* iron(III) tantalate (FeTaO$_{4}$) (P$\bar{1}$, no. 2): r2SCAN+U+rVV10 shear modulus 76.9 GPa, Young's modulus 203 GPa